First-principles data

Formula, System, Method, Remark, Isotropic HFC a_iso for cobalt-59 [MHz], Axial part (A∥ − A_iso)/2 of the ⁵⁹Co hyperfine coupling [MHz]
anatase titanium dioxide, "Co dopant on a Ti site, charge +2, spin 3/2, about C1 symmetry, nucleus: Co with 6 O at 1.76 to 1.93 Å, part of the defect and with the most spin", DD-PBE0 on HSE06 geometries, "transition-metal guests' couplings missed their lab check; a lower, rearranged state exists; the orbital term is left out, and may be large", -76.0, -36.3